Within PET-OMAD-S (machine-learned potential), orthorhombic RhPd5 (space group #65) is found to have an E_form of 0.06 eV per atom. Within DFT (PBEsol), a (10-10)-oriented surface of trigonal Zr6CO2 (space group #162) (19.5-Å-thick slab) is found to have a DOS within ~0.2 eV of E_F of 0.856 states/eV per atom. Within DFT (LDA), hexagonal Pt2Zn3Sn2 (space group #194) is found to have a DOS within ~0.4 eV of E_F of 0.277 states/eV per atom. Within PET-OMAD-S (machine-learned potential), rhombohedral Sc4RhPd2Au (space group #166) is found to have a compression modulus of 117 GPa. Within BEEF-vdW, a slab model of the (100) surface of IrNi4 (around 8 Å thick, {310} surface in the parent cubic setting) is found to have a magnetic moment per atom of 0.66 μB/atom. A (100)-oriented surface of tetragonal Sr2CuGe2O7 (space group #113) (12.4-Å-thick slab) was studied in r2SCAN+D3(BJ), where its maximum local spin moment equals 0.652 μ_B. Within hybrid DFT (HSE06), a (010)-oriented surface of orthorhombic sodium gallate (space group #33) (7.2-Å-thick slab) is found to have an ionization potential of 6.81 eV. Within PET-OMat-S (machine-learned potential), cubic MgAgBi (space group #216) is found to have a polycrystalline longitudinal sound velocity of 3.075 km s⁻¹, a polycrystalline transverse sound velocity of 1.423 km s⁻¹ and a Debye temperature from elastic wave velocities of 162.2 K. A substitutional Pb impurity in bcc tungsten (1 out of 54) was studied in MS0 (remark: doubtful: it includes the strain energy of another functional's geometry), where its substitutional energy equals 2.99 eV. tetragonal Nb5Ru3 (space group #123) was studied in DFT (r2SCAN), where its mean atomic volume equals 16.4 A^3/atom. P at the Se position in monoclinic Cu5Se2O (space group #11) (1 out of 8) was studied in PET-OMat-S (machine-learned potential), where its substitutional energy equals 0.37 eV. Within BEEF-vdW, a (110)-oriented surface of tetragonal Ru2RhPt (space group #99) (7.6-Å-thick slab) is found to have a workfunction of 5.30 eV. Within DFT (PBEsol), a (100)-oriented surface of monoclinic Ca2Bi3 (space group #12) (12.0-Å-thick slab) is found to have a DOS within ~0.2 eV of E_F of 0.563 states/eV per atom. Within r2SCAN+D3(BJ)-ATM, a neutral Cu antisite on the Ge site in tetragonal Cu2Ge (space group #129) (24 atoms per supercell) is found to have a DOS within ~0.4 eV of E_F of 0.333 states/eV per atom. Within DFT (PBEsol), P substituting for N (site 3 of 4) in Ta3W3C2N4 (space group P3m1) (1 in 16) is found to have a DOS within ~0.4 eV of E_F of 0.181 states/eV per atom. A neutral Ti vacancy (6-fold site) in Ti3GeN2 (space group P63/mmc) (48-atom cell) was studied in DFT (PBEsol), where its DOS within ~0.4 eV of E_F equals 0.466 states/eV per atom.